{"formula": "Al4Se3S3", "sg": "Cm", "case": "+1% [001] uniaxial strain, lateral dimensions fixed", "xc": "HSE06+D3(BJ)", "softest optical mode frequency at q = 0 (negative if unstable) [cm⁻¹]": 55.12}